Calculated properties

Q: What does PBE0-D3(BJ)//ωB97X-D3(BJ) give for the gas-phase dissociative ionization e⁻ + CoCp(CO)(thf) → CoCp(CO) + THF⁺ + 2 e⁻ (thf: tetrahydrofuran) (remark: not checked against measurements; a ground state's spin is unsure)?
A: The minimum energy thermochemically required for the reaction at 0 K is 9.49 eV.

Task: estimate the r2SCAN-D4//ωB97X-D3(BJ) result for the gas-phase dissociative ionization e⁻ + Co(NMe2) → Co + NMe2⁺ (rearranged) + 2 e⁻ (remark: not checked against measurements; a ground state's spin is unsure).
Answer: minimum energy thermochemically required for the reaction at 0 K 8.27 eV

Q: What does CCSD(T)//ωB97X-D3(BJ) give for the gas-phase ion-pair formation e⁻ + Mo(MeCp)(CO) → Mo(CO)⁺ + MeCp⁻ + e⁻ (remark: not checked against measurements; some of this molecule's thresholds have a large triples correction; a ground state's spin is unsure)?
A: The minimum energy thermochemically required for the reaction at 0 K is 8.95 eV.

Task: estimate the PBE0-D3(BJ)//ωB97X-D3(BJ) result for the gas-phase ion-pair formation e⁻ + Ti(OMe)4(NHMe2) → Ti(OMe)4⁻ + HNMe2⁺ + e⁻ (remark: not checked against measurements).
Answer: minimum energy thermochemically required for the reaction at 0 K 8.27 eV